Calculated properties

At the DFT (r2SCAN) level, orthorhombic yttrium tantalate in Cmc2$_1$ (+3% strain applied along the [001] axis) (remark: doubtful) shows a hole effective mass (harmonic mean over directions) of 2.922 m0.
According to DFT-LDA, tetragonal KNaMnH$_6$ in P4$_2$/mmc has a hole effective mass (harmonic mean over directions) of 1.687 m0, a maximum site-projected spin moment of 2.979 μ_B and a relative energy E$_{rel}$ (reference: F$\bar{4}$3m ordering) of 2.207 meV/atom.
At the TASK level, orthorhombic WGeO$_4$ in Pnna (biaxial ε$_∥$ = +2%, (001) plane) shows a hole effective mass (harmonic mean over directions) of 2.635 m0.
At the WC level, rhombohedral KInI$_3$ in R3 shows a hole effective mass (harmonic mean over directions) of 0.801 m0.